Simulation summary

monoclinic LuAlCl6 (#5) by HSE06+D3 -> average volume per atom 27 Å^3/atom
tetragonal WO3 (#130), uniaxially strained by -0.75% along [001] by r2SCAN (remark: doubtful) -> reflectance (589 nm) 25.83 %, optical extinction coefficient at a wavelength of 589 nm 0.146
rhombohedral FeSnPb2O6 (#148), R-3 ordered phase, 0% dissimilar pairs by HSEsol -> magnetic moment 0.4 μ_B/atom
hexagonal MgAuP (#194) by revTPSS (remark: doubtful: it includes the strain energy of another functional's geometry) -> ΔE_f -0.2 eV/atom
cubic NaBaSrO6At (#216) by PBEsol -> bulk modulus B_0 83 GPa
trigonal Co2SbO6 (#162) by r2SCAN -> ρ 6.575 g/cm3, average nearest-neighbour interatomic distance 1.880 Å, lattice parameter a 4.775 Å, unit cell dimension c 4.293 Å, average nearest-neighbor distance at the 6-coordinate Sb site 2.013 Å
monoclinic Co3Au3Ag2 (#6) by PBEsol -> DOS within ~0.4 eV of E_F 1.104 states/eV per atom, largest local magnetic moment (spin contribution) 1.871 μB
orthorhombic PbSnSe2 (#38) by v2-sregTM -> hole eff. mass (directional harmonic avg.) 0.171 m_e
monoclinic Sr2WTiO6 (#12) by PBEsol -> DOS within ~0.2 eV of E_F 0.276 states/eV per atom
tetragonal ordered NbCoSi0.5Ge0.5 (#115) by LDA (remark: doubtful) -> hole eff. mass (directional harmonic avg.) 0.544 m_e
NbGaO2 (R-3m) by RPA@r2SCAN -> ΔE_f -1.8 eV/atom
tetragonal Mn3PdNi4 (#139) by r2SCAN (remark: doubtful: it includes the strain energy of another functional's geometry) -> ΔE_f -0.1 eV/atom
rhombohedral CaSiF6 (#148) by EV93 -> calculated electronic band gap 7.8 eV
orthorhombic La2PtNi (#26) by PET-OMat-S (machine-learned potential) -> Hill shear modulus 12.92 GPa, E_Hill 36.45 GPa, isotropic Poisson ratio (VRH) 0.411, speed of sound (longitudinal, polycrystalline) 3.060 km s⁻¹, polycrystalline shear wave velocity 1.192 km s⁻¹, θ_D from the mean sound velocity 139.0 K
triclinic C10H22MnN4O16P4 (#2), under 5 GPa pressure by r2SCAN+rVV10+SOC (remark: doubtful) -> effective mass of electrons 6.69 m_e
rhombohedral Mn2Ni3 (#166) by MEAM (force field) -> bulk modulus B_0 161 GPa